According to rMGGAC, InTeS (Cmcm, #63) (under 4.5 GPa pressure) has a density of states N(E) averaged over approximately EF ± 0.2 eV of 0.145 states/eV per atom. At the r²SCAN+D3(BJ)-ATM level, Mg4SiGeO8 (F-43m) (remark: without LO-TO splitting) shows a highest-frequency Γ mode without LO–TO splitting of 810 cm^-1. According to r2SCAN, K4H2SeSI2 (Pm) has a direction-averaged hole mass mh (harmonic mean) of 1.688 mₑ, a highest zone-center phonon frequency of the computed cell of 2645 cm^-1 and a mixing energy relative to K2HSI and K2HSeI in the P21/m structure of 1.325 meV atom⁻¹. According to GLLB-SC, GaYN2 (P-4m2, #115) has a CBM effective mass of 0.24 mₑ. At the SevenNet-0+D3(BJ) (machine-learned potential) level, Ti3TeO5 (P31m, #157) shows a C44 of 1.32 GPa and a Hill-averaged Poisson ratio of 0.327. According to r2SCAN, Bi2Mg2Ca (P-3m1, #164) ((0001) biaxial strain, ε∥ = +1.5%, ε⊥ = 0) has a mean distance to the closest neighbouring atom of 3.031 Å, a minimum first-shell distance around Bi of 2.950 Å and a largest Bi–ligand distance in the first coordination shell of 3.354 Å. At the PBEsol level, SnPb2MgSe4 (C2/m, #12) (under 3 GPa pressure) (remark: without LO-TO splitting) shows a highest-frequency Γ mode without LO–TO splitting of 217 cm^-1. At the MS-B86bl level, MgBaS2O8 (P-3m1, #164) shows a CBM effective mass of 0.52 mₑ.